DFT results

## cubic Si [Fd-3m], cleavage along a (111) plane decorated with H interstitials, 15.61 H per nm² or 2 per primitive cell of the plane, neutral cell, cut between atomic planes 2.36 Å apart
DFT (r2SCAN) results
remark: the guests by themselves already part the crystal
cohesive stress at a rigid separation of 0.25 Å: 0.02 GPa
cohesive stress at a rigid separation of 0.45 Å: 0.04 GPa
cohesive stress at a rigid separation of 0.6 Å: 0.03 GPa
cohesive stress at a rigid separation of 0.65 Å: 0.05 GPa
cohesive stress at a rigid separation of 0.9 Å: 0.03 GPa
cohesive stress at a rigid separation of 1.4 Å: 0.02 GPa

## hexagonal Co [P6₃/mmc], (0001) cleavage through a layer of substitutional Fe on Co sites, 4.78 Fe per nm² or 1 per 4 primitive cells of the plane, neutral cell, cut between atomic planes 1.98 Å apart
DFT-PBEsol results
cohesive stress at a rigid separation of 0.25 Å: 27.9 GPa
cohesive stress at a rigid separation of 0.45 Å: 35.3 GPa
cohesive stress at a rigid separation of 0.55 Å: 36.0 GPa
cohesive stress at a rigid separation of 0.65 Å: 35.4 GPa
cohesive stress at a rigid separation of 0.9 Å: 30.5 GPa
cohesive stress at a rigid separation of 1.4 Å: 18.2 GPa

## cubic Al [Fm-3m], (111) cleavage through a layer of substitutional As on Al sites, 3.63 As per nm² or 1 per 4 primitive cells of the plane, neutral cell, cut between atomic planes 2.30 Å apart
DFT (r2SCAN) results
cohesive stress at a rigid separation of 0.25 Å: 8.52 GPa
cohesive stress at a rigid separation of 0.45 Å: 10.7 GPa
cohesive stress at a rigid separation of 0.49 Å: 10.7 GPa
cohesive stress at a rigid separation of 0.65 Å: 10.2 GPa
cohesive stress at a rigid separation of 0.9 Å: 8.32 GPa
cohesive stress at a rigid separation of 1.4 Å: 5.08 GPa

## cubic Cu [Fm-3m], (111) cleavage through a layer of substitutional Fe on Cu sites, 4.52 Fe per nm² or 1 per 4 primitive cells of the plane, neutral cell, cut between atomic planes 2.06 Å apart
DFT (r2SCAN) results
cohesive stress at a rigid separation of 0.25 Å: 18.4 GPa
cohesive stress at a rigid separation of 0.45 Å: 22.3 GPa
cohesive stress at a rigid separation of 0.51 Å: 22.4 GPa
cohesive stress at a rigid separation of 0.65 Å: 21.7 GPa
cohesive stress at a rigid separation of 0.9 Å: 18.3 GPa
cohesive stress at a rigid separation of 1.4 Å: 11.0 GPa

## monoclinic HfO₂ [P2₁/c], cleavage along the (010) plane, baddeleyite structure, axes a < b < c, β = 100°, cut between atomic planes 0.08 Å apart, with O outermost on both sides
DFT (r2SCAN) results
cohesive stress at a rigid separation of 1.05 Å: 34.0 GPa
cohesive stress at a rigid separation of 1.4 Å: 21.8 GPa
cohesive stress at a rigid separation of 1.9 Å: 10.4 GPa
cohesive stress at a rigid separation of 2.6 Å: 3.68 GPa
cohesive stress at a rigid separation of 3.6 Å: 0.88 GPa

## hexagonal Ru [P6₃/mmc], cleavage along a (0001) plane decorated with H interstitials, 31.58 H per nm² or 2 per primitive cell of the plane, neutral cell, cut between atomic planes 2.13 Å apart
DFT (r2SCAN) results
cohesive stress at a rigid separation of 0.25 Å: 25.2 GPa
cohesive stress at a rigid separation of 0.45 Å: 30.3 GPa
cohesive stress at a rigid separation of 0.65 Å: 28.7 GPa
cohesive stress at a rigid separation of 0.9 Å: 22.8 GPa
cohesive stress at a rigid separation of 1.4 Å: 10.8 GPa
cohesive stress at a rigid separation of 2.2 Å: 3.06 GPa

## cubic ZrC [Fm-3m], cleavage along the (100) plane, cut between atomic planes 2.36 Å apart, with Zr and C outermost on both sides
DFT (r2SCAN) results
cohesive stress at a rigid separation of 0.15 Å: 16.7 GPa
cohesive stress at a rigid separation of 0.3 Å: 24.4 GPa
cohesive stress at a rigid separation of 0.45 Å: 26.7 GPa
cohesive stress at a rigid separation of 0.49 Å: 26.8 GPa
cohesive stress at a rigid separation of 0.6 Å: 26.2 GPa
cohesive stress at a rigid separation of 0.8 Å: 23.1 GPa

## hexagonal Be [P6₃/mmc], cleavage along the (10-10) plane, cut between atomic planes 1.31 Å apart
DFT (r2SCAN) results
cohesive stress at a rigid separation of 0.15 Å: 19.0 GPa
cohesive stress at a rigid separation of 0.3 Å: 29.7 GPa
cohesive stress at a rigid separation of 0.45 Å: 34.2 GPa
cohesive stress at a rigid separation of 0.54 Å: 34.7 GPa
cohesive stress at a rigid separation of 0.6 Å: 34.5 GPa
cohesive stress at a rigid separation of 0.8 Å: 31.2 GPa

## cubic Ir [Fm-3m], cleavage along the (111) plane, cut between atomic planes 2.22 Å apart
DFT (r2SCAN) results
cohesive stress at a rigid separation of 0.15 Å: 27.5 GPa
cohesive stress at a rigid separation of 0.3 Å: 39.9 GPa
cohesive stress at a rigid separation of 0.45 Å: 42.8 GPa
cohesive stress at a rigid separation of 0.6 Å: 40.4 GPa
cohesive stress at a rigid separation of 0.8 Å: 33.7 GPa
cohesive stress at a rigid separation of 1.05 Å: 24.9 GPa

## hexagonal SiC [P6₃mc], cleavage along a (0001) plane decorated with H interstitials, 4H polytype, 12.2 H per nm² or 1 per primitive cell of the plane, neutral cell, cut between atomic planes 1.89 Å apart, with Si outermost on one side and C on the other
DFT (r2SCAN) results
remark: the guests by themselves already part the crystal
cohesive stress at a rigid separation of 0.25 Å: 0.41 GPa
cohesive stress at a rigid separation of 0.45 Å: 0.53 GPa
cohesive stress at a rigid separation of 0.65 Å: 0.59 GPa
cohesive stress at a rigid separation of 0.9 Å: 0.51 GPa
cohesive stress at a rigid separation of 1.4 Å: 0.37 GPa
cohesive stress at a rigid separation of 2.2 Å: 0.27 GPa

## MgF2 [P42/mnm], cleavage on the (101) plane, rutile-type structure, cut between atomic planes 1.00 Å apart, with F outermost on both sides
DFT (r2SCAN) results
cohesive stress at a rigid separation of 1.05 Å: 10.0 GPa
cohesive stress at a rigid separation of 1.4 Å: 6.20 GPa
cohesive stress at a rigid separation of 1.9 Å: 2.91 GPa
cohesive stress at a rigid separation of 2.6 Å: 1.28 GPa
cohesive stress at a rigid separation of 3.6 Å: 0.24 GPa